DFT results

r²SCAN+rVV10 predicts that CuNbO3(CO2) (P21) has a calculated least direct gap of 2.53 eV.